First-principles data

At the LDA level, orthorhombic CoScSi2 (Cmcm) (compare: mixture) shows a volume in LDA of 14.18 Å³ per atom and a formation energy in LDA of -0.813 eV per atom.
According to LDA, rhombohedral AlMg3N3 (R3m) (compare: mixture) has a volume in LDA of 11.47 Å³ per atom and a formation energy in LDA of -1.137 eV per atom.
According to LDA, cubic BiPtLi2 (F-43m) (compare: mixture) has a volume in LDA of 16.40 Å³ per atom and a formation energy in LDA of -0.561 eV per atom.
According to LDA, cubic GaZn3Cu4 (Im-3m) (compare: elements) has a volume in LDA of 11.96 Å³ per atom and a formation energy in LDA of -0.107 eV per atom.